DFT results

We ran DFT-r2SCAN on intermetallic Ti₃Ru₂Pt (P4/mmm, no. 123) (remark: metallic, and in good metals electrons carry most of the heat) and found that its B/G is 2.78, its longitudinal sound velocity is 5.69 km s⁻¹, its S-wave velocity V_S is 2.81 km s⁻¹, its average sound velocity is 3.15 km s⁻¹, its Debye temperature (Θ_D) is 382 K and its minimum lattice thermal conductivity κ_min is 1.0 W/(m·K).
When Tl₂BaPuBr₈ (thallium barium plutonium bromide) (P2/m, no. 10) is calculated with r2SCAN+rVV10, the shortest Pu–Br bond length is 2.74 angstrom, the shortest Tl–Br bond length is 3.17 angstrom and the shortest Ba–Br bond length is 3.24 angstrom.
We ran r2SCAN+rVV10 on UNBr (P4/nmm, no. 129) and found that its B/G is 1.31, its longitudinal sound velocity is 3.29 km s⁻¹, its S-wave velocity V_S is 2.02 km s⁻¹, its average sound velocity is 2.23 km s⁻¹, its Debye temperature (Θ_D) is 245 K and its minimum lattice thermal conductivity κ_min is 0.56 W/(m·K).
When intermetallic Hf₄MoIn₃ (P4/mmm, no. 123) is calculated with DFT-r2SCAN, the EFG tensor eigenvalue V_zz for Mo is 14.7 ×10²¹ V/m², the quadrupole asymmetry parameter for molybdenum is 0.00, the abs(C_Q) for Mo is 7.79 MHz and the max. NQR freq. (Mo) is 2.34 MHz.
We ran DFT-r2SCAN on ScFeIn2 (Cmcm) and found that its shortest Fe–In bond length is 2.69 angstrom and its shortest Sc–Fe bond length is 3.00 angstrom.
We ran DFT-r2SCAN on Sc₂C (scandium carbide) (P3̄m1, no. 164) (remark: With all its spins parallel, the crystal lies 26 meV per spin above this order in r2SCAN, which is far more than in the model. So its spins don't follow the model, and none of these values can be relied on) and found that its mean Sc spin moment together with the spin it induces in its surroundings is 0.21 μB.
When Zr4GaSi (P4/mcc) is calculated with DFT-r2SCAN, the number of electrons in occupied 3p states per Si atom is 3.0 and the centre of gravity of the occupied Si 3p states with respect to the Fermi energy is -2.76 eV.
When intermetallic Sc₂NiIrIn₄ (Amm2, no. 38) is calculated with DFT-r2SCAN, the ω_p is 3.76 eV, the root mean square (RMS) electron velocity on the Fermi surface is 4.48 ×10⁵ m/s, the figure of merit ρ_0λ is 16.6 ×10⁻¹⁶ Ω m², the lowest free-carrier plasma energy is 3.22 eV, the maximum plasma energy ħω_p is 4.40 eV and the electrical resistivity times electron mean free path (ρ·λ) for transport along the best axis is 12.9 ×10⁻¹⁶ Ω m².
When TlMoF6 (C2/m) is calculated with r2SCAN+U, the abs(m_spin) on Mo (SOC) is 0.53 μB and the net spin magnetic moment including spin–orbit interaction is 0.99 μB per formula unit.
When SrCuPdF6 (C2) is calculated with r2SCAN+U, the abs(C_Q) for Cu is 159 MHz and the max. NQR freq. (Cu) is 79.5 MHz.
When C₁₀H₈Cl₄N₂Re (Pc, no. 7) is calculated with r2SCAN+rVV10, the energy above the ground-state hull is 215 meV per atom, the cohesive energy is 4.98 eV/atom, the density is 2.52 g/cm3 and the ΔH_f (incl. SOC) is -0.231 eV/atom.
When TlMgAlCl₆ (thallium magnesium aluminum chloride) (P312, no. 149) is calculated with r2SCAN+rVV10, the abs(C_Q) for Cl is 18.4 MHz and the max. NQR freq. (Cl) is 10.3 MHz.